crystal  symmetry  case  method  remark  result
MgPd₂Sc  Fm3̄m, #225  -  DFT (r2SCAN)  -  bulk modulus B 112 GPa
Mg₄O₅Zn  I4/m, #87  -  hybrid DFT (HSE06)  -  volume 9.4 Å³ per atom
F₂I₂PdPt₂RhSe₄  P1, #1  -  rev-vdW-DF2  -  formation energy from the elements -0.55 eV per atom
Ru₂SnZn  P4/mmm, #123  (110) surface plane  DFT (r2SCAN)  -  non-dissociative H₂O adsorption energy with the r2SCAN functional -0.36 eV
IrRu₃  Pm3̄m, #221  -  DFT (r2SCAN)  -  bulk modulus B 347 GPa
BaPt₄Sb₆  R3̄, #148  -  r²SCAN+rVV10  -  calculated bandgap 0.31 eV
ScTe₄Tl₂Y  R3̄m, #166  -  r²SCAN+rVV10  -  bulk modulus B 38 GPa
Ca₂O₅Pd₃  Cmmm, #65  -  DFT (r2SCAN)  -  volume 12.0 Å³ per atom
Ir₃PtSb₄  P6₃/mmc, #194  -  DFT (r2SCAN)  -  net magnetic moment μ 0.00 Bohr magnetons per atom
PbZn2O4  Cmmm  -  r²SCAN+U  -  net magnetic moment μ 0.00 Bohr magnetons per atom
Mg₅O₁₂Zn₇  Pm, #6  -  r²SCAN+rVV10  -  conduction-band effective mass 0.30 m_e
CMn₃Sn  Pm3̄m, #221  -  DFT (r2SCAN)  -  formation energy from the elements -0.09 eV per atom
N₂OTiZn₂  Cmc2₁, #36  (010) surface plane  DFT (r2SCAN)  on (010), C next to Ti, H to O and Ti  r2SCAN E_act for surface dissociation of CH₄ (gas-phase initial state) 0.32 eV; r2SCAN activation energy for dissociation of adsorbed CH₄ 0.89 eV; r2SCAN TS energy for CH₄ dissociation relative to the gas-phase molecule and clean surface 0.32 eV
titanium diantimonide  I4/mcm, #140  (312) surface plane  DFT (r2SCAN)  -  workfunction 4.54 eV
AlAuSr  P6̄m2, #187  (101̄1) surface plane  DFT (r2SCAN)  -  surface energy 0.72 J m-2
RbScTe₂  R3̄m, #166  -  r²SCAN+rVV10  -  volume 33.7 Å³ per atom
Be₁₂Se₁₅Zn₄  I4̄3m, #217  -  r²SCAN+rVV10  -  net magnetic moment μ 0.00 Bohr magnetons per atom
LMP  Pnma, #62  (101) surface plane, another cut of the same face  r²SCAN+U  -  surface energy 1.09 J m-2
Ba₂Ca₃H₁₂Rb₂  R3̄, #148  (011̄2) surface plane  DFT (r2SCAN)  -  surface energy 0.43 J m-2
Sm6Ni16AlSi6  Fm-3m  -  DFT (r2SCAN)  -  bulk modulus B 135 GPa
Ba₂₄I₂₉LiSb₆  Cm, #8  -  HSEsol  -  calculated band gap including spin-orbit coupling 0.43 eV; density 4.49 g/cc; signed distance to the hull of all other phases (positive above) 35 meV per atom
In₄N₉W₆  R3m, #160  -  r²SCAN+rVV10  -  density 11.85 g/cc; signed distance to the hull of all other phases (positive above) 19 meV per atom; cohesive energy 5.95 eV per atom; total density of states (TDOS) at EF 0.28 per eV per atom
Al₃La₃O₁₂Y₂  Ia3̄d, #230  -  hybrid DFT (HSE06)  -  calculated bandgap 5.04 eV
Ge₃MnTiWZr₃  Immm, #71  -  DFT (r2SCAN)  -  volume 17.6 Å³ per atom